DFT results

Compound  Symmetry  System  Functional  Remark  Result
Cd5ZnSe6  P1  -  hybrid DFT (HSE06)  -  computed largest energy gap near the Fermi level 1.589 eV; computed HOMO-LUMO gap 1.589 eV
VWSn  No. 139  point defect Ti$_{\mathrm{V}}$, 1 in 10  optB88-vdW  -  density of states N(E) averaged over approximately E$_F$ ± 0.4 eV 0.816 states/eV per atom
BaSr$_2$CaSb$_2$O  No. 107  -  DFT (PBEsol)  -  formation energy -1.61 eV/atom
La$_5$GeSe$_4$  No. 87  neutral point defect Ge$_{\mathrm{Se}}$, 30-atom cell, from the pure elements  DFT (r2SCAN)  -  energy of formation 2.19 eV
RbAuTe(11-20) surface  No. 194  7.0 Å film  DFT (r2SCAN)  -  computed direct band gap 1.748 eV
TaSiC$_2$  No. 8  point defect Ga$_{\mathrm{Si}}$ (site 1 of 2), 1 in 12  optB88-vdW  -  density of states N(E) averaged over approximately E$_F$ ± 0.4 eV 0.305 states/eV per atom
Ca$_3$MgNb$_2$N$_6$  No. 1  -  TPSS  -  computed E$_g$ 1.64 eV
Ir$_2$CoAl$_4$(0001) surface  No. 166  6.6 Å film  BEEF-vdW  -  surface energy 1.59 J/m²
RuAl$_2$  No. 139  point defect Sb$_{\mathrm{Ru}}$, 1 in 9  DFT (PBEsol)  doubtful: the moment doesn't fit the electron count, so bands are partly filled on this k-mesh  computed HOMO-LUMO gap 0.000 eV
Ba$_2$ScFeO$_6$  No. 225  -  HSEsol  not the ground state  computed largest energy gap near the Fermi level 1.682 eV; computed HOMO-LUMO gap 1.682 eV; maximum local spin moment 2.746 Bohr magnetons
AuCu2Sn3  P-3m1  (10-10) surface, 3.6 Å film  PET-MAD-S 1.6 (machine-learned potential)  -  surface energy 0.67 J/m²
IrCoGe2  Fm-3m  Ga substituting for Ge, 1 in 16  BEEF-vdW  doubtful: the average over energy may be far from the value at the Fermi level itself, and can even change the other way  density of states N(E) averaged over approximately E$_F$ ± 0.4 eV 0.554 states/eV per atom; spin polarisation near the Fermi level -18.22 %
Y$_2$PTe(11-20) surface  No. 166  6.1 Å film  DFT (LDA)  doubtful  density of states N(E) averaged over approximately E$_F$ ± 0.2 eV 0.485 states/eV per atom
IrPTe(001) surface  No. 14  12.1 Å film  vdW-DF-C09  -  conduction band minimum below the vacuum level 4.56 eV
Co3Al  Fm-3m  (110) surface, 4.0 Å film  hybrid DFT (HSE06)  doubtful: the cells may be in different spin or electronic states, so their differences needn't come from the stated change  net spin moment 1.39 μB per atom
In$_2$AlN$_3$  No. 186  point defect Ge$_{\mathrm{Al}}$, 1 in 8  hybrid DFT (HSE06)  doubtful: it includes the strain energy of another functional's geometry  substitution energy E$_{sub}$ 3.32 eV